Computed values

r²SCAN gives an O atom (bonded to 2 In and 1 Ga at 1.82 to 2.18 Å) in amorphous In-Ga oxide (In:Ga = 3:1) (defect-free, quenched sample 3) (remark: such values missed their lab check; a learned potential made the glass) a ¹⁷O QCC (C_Q) of 4.14 MHz and a η (EFG) of 0.54.